Calculated properties

Q: What does B3LYP-D4/C-PCM with no outer waters give for the uncharged aqueous species [Ta(C$_{2}$H$_{3}$O$_{2}$)$_{2}$(OH)$_{3}$] (distorted pentagonal bipyramidal, singlet, ligand bound by 4 carboxyl O; ligand, in any protonation state: acetate)?
A: The shortest bond length from Ta to the ligand's carboxyl O is 2.183 Å, the longest bond length from Ta to the ligand's carboxyl O is 2.247 Å, the shortest bond length from Ta to hydroxide is 1.922 Å and the longest bond length from Ta to hydroxide is 1.928 Å.

Task: estimate the B3LYP-D4/C-PCM with no outer waters result for the uncharged aqueous species [Ta(C$_{3}$H$_{2}$O$_{4}$)(C$_{3}$H$_{3}$O$_{4}$)(OH)$_{2}$(H$_{2}$O)] (distorted octahedral, singlet, ligand bound by 3 carboxyl O, protonated at carboxyl O; ligand, in any protonation state: malonate).
Answer: shortest bond length from Ta to the ligand's carboxyl O 1.999 Å, longest bond length from Ta to the ligand's carboxyl O 2.026 Å, bond length from Ta to hydroxide 1.885 Å and bond length from Ta to water 2.269 Å